Calculated properties

| Formula | Space group | System | expt. | Method | Remark | Result |
|---|---|---|---|---|---|---|
| SnSi5 | I-4m2 | on the lattice of GeSi5 | - | DFT-PBEsol | - | C44 60.12 GPa |
| FeCoPdCu intermetallic | #47 | - | - | DFT-PBE | - | magnetic moment per atom 1.23 μB per atom |
| Gd₂Ti₂O₅Se₂ | #139 | - | - | PBE+U | - | formation energy -3.20 eV per atom |
| yttrium indium nitride (YInN₂) | #123 | at 3 GPa | - | DFT-PBE | - | arithmetic mean of the Voigt and Reuss shear moduli 104.1 GPa; VRH-averaged elastic modulus E 257.8 GPa; C11 313.8 GPa; C12 79.26 GPa; C13 100.5 GPa; C33 290.8 GPa |
| YGaN2 | R-3m | - | - | optB88-vdW | - | volume 12.3 Å³ per atom |
| tungsten molybdenum telluride (WMoTe₄) | #59 | -1.5% uniaxial strain along [001] | - | rVV10 | - | lowest ω_opt(Γ) (< 0 if imaginary) 21.73 cm⁻¹ |
| gallium aluminum nitride (GaAlN₂) | #166 | - | - | DFT-PBEsol | - | arithmetic mean of the Voigt and Reuss shear moduli 177.7 GPa; VRH-averaged elastic modulus E 430.2 GPa; C11 544.3 GPa; C12 122.1 GPa; C13 77.41 GPa |
| sodium lanthanum zirconium oxide (NaLaZr₂O₆) | #51 | +1.2% biaxial strain in the (010) plane | - | DFT-r2SCAN | - | volume 13.7 Å³ per atom |
| Sn₂GeSi | #8 | -0.8% uniaxial strain along [100] | - | PET-OMat-S (machine-learned potential) | - | volume 28.7 Å³ per atom |
| W2SSe3 | Pmn21 | - | - | DFT-r2SCAN | - | directional harmonic mean hole mass ⟨1/mh*⟩⁻¹ 0.750 m_e |
| Ru₄GeSi₃ | #146 | - | - | DFT-PBEsol | - | ρ 8.828 g/cm3; avg. NN distance rNN 2.395 Å; unit-cell parameter a 6.656 Å; c-axis lattice parameter 8.253 Å; average of the 13 shortest interatomic distances from the Ru site 2.704 Å |
| lead strontium titanium oxide (PbSrTi₂O₆) | #99 | on the lattice of BaSrTi2O6 | Pb0.5Sr0.5TiO3 (alloy): optical gap 3.55 eV (film) | revPBE | - | calculated energy band gap 1.92 eV |
| strontium titanium hafnium oxide (SrTi₂HfO₆) | #155 | at 3 GPa | - | DFT-PBE | - | volume change -2.042 % |
| LaFe₃B₄O₁₂ | #155 | - | - | DFT-PBEsol | not the ground state; doubtful | directional harmonic mean hole mass ⟨1/mh*⟩⁻¹ 2.989 m_e |
| ScCrB2O6 | R-3 | - | - | PBE+U | - | maximum local spin moment 2.960 μB |
| MnFePtNi intermetallic | #99 | +3% biaxial strain in the (100) plane | - | DFT-PBEsol | - | magnetic moment per atom 0.00 μB per atom |